Calculated properties

crystal; symmetry; system; method; remark; result; expt.
Rh4Sn5; Fmmm; -; DFT-r2SCAN; -; "a-axis lattice constant 5.661 Å; lattice parameter b 9.635 Å; length of lattice vector c 25.73 Å"; -
Co3Cu4 intermetallic; Imm2; -; DFT-r2SCAN; -; "a-axis lattice constant 2.469 Å; lattice parameter b 3.628 Å; length of lattice vector c 17.52 Å; ρ 9.119 g/cm³; nearest-neighbor distance averaged over all atoms 2.462 Å; shortest nearest-neighbor distance 2.445 Å"; -
Ba2LaRuO6; P-1; -; DFT-r2SCAN; not the ground state; "a-axis lattice constant 6.026 Å; lattice parameter b 6.027 Å; length of lattice vector c 6.061 Å"; -
La2PtN2; I4/mmm; C substituting for N, 1 in 10; DFT-r2SCAN; -; "a-axis lattice constant 3.768 Å; length of lattice vector c 12.74 Å; mean distance between the dopant and the closest atom 1.955 Å; ΔV_atom/V_atom 1.167 %"; -
As2Se3; C2/m; Ir substituting for As (3-fold site), 1 in 12; r2SCAN+rVV10; -; "a-axis lattice constant 13.54 Å; lattice parameter b 3.720 Å; length of lattice vector c 9.528 Å; mean dopant–neighbour distance over the 3 closest atoms 2.450 Å; ΔV_atom/V_atom -1.177 %"; -
4H-silicon carbide; P6_3mc; As substituting for C (site 2 of 2), 2.78% As doping; DFT-r2SCAN; -; "a-axis lattice constant 3.099 Å; length of lattice vector c 10.15 Å; mean dopant–neighbour distance over the 4 closest atoms 2.199 Å; ΔV_atom/V_atom 2.093 %"; -
yttrium titanium indium nitride Y2TiInN; P4/mmm; vanadium substituting for Ti, 16.7% V doping; DFT-r2SCAN; -; "a-axis lattice constant 4.917 Å; length of lattice vector c 4.135 Å; mean dopant–neighbour distance over the 2 closest atoms 2.097 Å; ΔV_atom/V_atom -0.344 %"; -
Ta2NbMoSe8; Imm2; P substituting for Se (site 4 of 4), 1 in 16; r2SCAN+D3(BJ); -; "a-axis lattice constant 3.423 Å; lattice parameter b 25.69 Å; length of lattice vector c 5.931 Å; mean dopant–neighbour distance over the 3 closest atoms 2.401 Å; ΔV_atom/V_atom -0.159 %"; -
magnesium vanadium oxide MgV2O4; P3m1; Sn substituting for vanadium (site 6 of 6), 1 of 12 replaced; DFT-r2SCAN; -; "a-axis lattice constant 5.918 Å; length of lattice vector c 14.93 Å; mean dopant–neighbour distance over the 4 closest atoms 2.146 Å; ΔV_atom/V_atom 2.088 %"; -
yttrium carbide Y3C; Immm; -; DFT-r2SCAN; -; "a-axis lattice constant 3.614 Å; lattice parameter b 5.016 Å; length of lattice vector c 11.42 Å; ρ 4.472 g/cm³; nearest-neighbor distance averaged over all atoms 2.482 Å; shortest nearest-neighbor distance 2.473 Å"; -
palladium thallium fluoride PdTl2F5; P4/mmm; -; DFT-r2SCAN; -; "a-axis lattice constant 5.980 Å; length of lattice vector c 4.229 Å"; -
Ti2NbMn3 intermetallic; P4/mmm; Ta substituting for Ti, 1 of 8 replaced; DFT-r2SCAN; doubtful; "a-axis lattice constant 3.031 Å; length of lattice vector c 9.135 Å; mean dopant–neighbour distance over the 14 closest atoms 2.813 Å; ΔV_atom/V_atom 0.055 %"; -
RuCd2C6N6; P-31m; -; DFT-HSE06; -; "a-axis lattice constant 6.397 Å; length of lattice vector c 6.599 Å"; -
CsGeBiBr6; P312; Sb substituting for Bi, 16.7% Sb doping; DFT-HSE06; -; "a-axis lattice constant 7.358 Å; length of lattice vector c 8.173 Å; mean dopant–neighbour distance over the 6 closest atoms 2.817 Å; ΔV_atom/V_atom -0.371 %"; -
2H-YCuO2; -; Re substituting for Y, 1 of 8 replaced; DFT-PBEsol; -; "a-axis lattice constant 3.489 Å; length of lattice vector c 11.14 Å; mean dopant–neighbour distance over the 6 closest atoms 2.105 Å; ΔV_atom/V_atom -2.445 %"; -
strontium copper arsenide SrCuAs; P-6m2; -; DFT-r2SCAN; -; "a-axis lattice constant 4.208 Å; length of lattice vector c 4.389 Å; ρ 5.576 g/cm³; nearest-neighbor distance averaged over all atoms 2.711 Å; shortest nearest-neighbor distance 2.430 Å"; -
Ni4Cu3 intermetallic; I4/mmm; -; DFT-r2SCAN; -; "a-axis lattice constant 2.486 Å; length of lattice vector c 24.67 Å; ρ 9.264 g/cm³; nearest-neighbor distance averaged over all atoms 2.449 Å; mean nearest-neighbour (NN) distance of copper for a coordination number of 12 2.509 Å"; -
AuCu5Ga2 intermetallic; I4/mmm; -; DFT-r2SCAN; -; "a-axis lattice constant 5.360 Å; length of lattice vector c 7.277 Å"; -
Sc4AgCu; P4/mmm; Cd substituting for Cu, 1 in 4; DFT-r2SCAN; -; "a-axis lattice constant 3.383 Å; length of lattice vector c 11.03 Å; mean dopant–neighbour distance over the 8 closest atoms 2.950 Å; ΔV_atom/V_atom 2.082 %"; -
Ba4GeP; Fddd; Sb substituting for Ge, 1 in 4; DFT-PBEsol; -; "a-axis lattice constant 10.93 Å; lattice parameter b 10.96 Å; length of lattice vector c 15.49 Å; mean dopant–neighbour distance over the 8 closest atoms 3.492 Å; ΔV_atom/V_atom 1.060 %"; -
calcium tungstate; I4_1/amd; -; DFT-HSE06; -; "a-axis lattice constant 7.387 Å; length of lattice vector c 6.683 Å; ρ 5.244 g/cm³; nearest-neighbor distance averaged over all atoms 1.870 Å; shortest nearest-neighbor distance 1.770 Å"; CaWO4 (scheelite, I41/a): density = 6.1 g/cm³ (single crystal)
stannite-type Cu2HgSiTe4; -; S substituting for Te, 1 of 16 replaced; DFT-r2SCAN; -; "a-axis lattice constant 6.121 Å; length of lattice vector c 11.71 Å; mean dopant–neighbour distance over the 4 closest atoms 2.420 Å; ΔV_atom/V_atom -2.067 %"; -
B2 CoGa; Pm-3m; Ca substituting for Ga, 12.5% Ca doping; DFT-r2SCAN; -; "a-axis lattice constant 2.896 Å; mean dopant–neighbour distance over the 8 closest atoms 2.617 Å; ΔV_atom/V_atom 5.564 %"; -
zirconium palladium selenide Zr6PdSe2; -; (10-10) film, ≈13-Å-thick layer, indices in the ordered crystal's lattice basis; DFT-PBEsol; -; "a-axis lattice constant 3.653 Å; lattice parameter b 7.445 Å; nearest-neighbor distance averaged over all atoms 2.732 Å; vertical distance between the top and bottom atoms 11.20 Å"; -